When C on N's site next to C on N's site in wurtzite AlN (P63mc) (charge 0, atom: Al with 2 N at 1.85 Å and 2 C at 1.94 to 1.97 Å, 1.9 Å from the defect) is calculated with r²SCAN, the Bader charge of Al (ground state) is 2.34 e and the change in the Bader charge of Al (from the perfect crystal) is -0.06 e.